First-principles data

According to rigid-ion Morse (force field), Ni1 O1 in R-3m, rhombohedral (uniaxial ε_[0001] = +2.4%, ε_⊥ = 0) has an elastic strain energy of 5.629 meV atom⁻¹ and a uniaxial stress (tension positive) of 8.077 GPa.

At the GGA-PBEsol level, Ba1 O2 S2 Sr1 Zn2 in Amm2, orthorhombic (-2.25% (001) biaxial strain, out-of-plane dimension fixed) (remark: doubtful) shows an elastic strain energy of 10.46 meV atom⁻¹.

According to MACE-MPA-0 (machine-learned potential), Ge1 Si3 in Cm, monoclinic (uniaxial ε_[001] = +2%, ε_⊥ = 0) has an elastic strain energy of 3.041 meV atom⁻¹ and a uniaxial stress (tension positive) of 2.146 GPa.

At the MACE-MPA-0 (machine-learned potential) level, MgTi4O8 in R-3m (+1% biaxial strain in the (0001) plane) shows an elastic strain energy of 2.200 meV atom⁻¹ and an average in-plane stress (tensile positive) of 3.003 GPa.

According to MACE-MPA-0 (machine-learned potential), ZrO2 in P42/nmc (+1.2% uniaxial strain along [001]) has an elastic strain energy of 1.309 meV atom⁻¹ and a uniaxial stress (tension positive) of 2.899 GPa.

At the LDA level, Pb1 S2 Sn1 in R-3m, rhombohedral (under biaxial strain of +1% in the (11-20) plane) shows an elastic strain energy of 1.781 meV atom⁻¹ and an average in-plane stress (tensile positive) of 1.185 GPa.

According to r2SCAN+D3(BJ), Mo2 S1 Se2 Te1 in Pm, monoclinic (ε_[010] = -3%, uniaxial) has an elastic strain energy of 11.08 meV atom⁻¹ and a uniaxial stress (tension positive) of -5.717 GPa.

According to PET-OMat-S (machine-learned potential), SnSiC2 in P-4m2 (+1% biaxial strain in the (100) plane, other dimensions held) has an elastic strain energy of 3.353 meV atom⁻¹ and an average in-plane stress (tensile positive) of 3.987 GPa.